When the reaction O-H* + O-Hf(NEtMe)3* → (O)2Hf(NEtMe)2* + HNEtMe (later ligand exchange; following O-H* + Hf(NEtMe)4 → O-Hf(NEtMe)3* + HNEtMe; the grafted Hf is bonded to two O and one OH of the surface) on non-crystalline HfO2 with 6.7 surface OH per nm² (periodic surface cell, 1.19 nm²) is calculated with rev-vdW-DF2//r²SCAN+rVV10 (remark: not checked against measurements; one patch of a glass that a learned potential made; other bonds change too), the energy of reaction to the separated products is 0.79 eV and the energy of desorption of the gaseous product is 1.03 eV.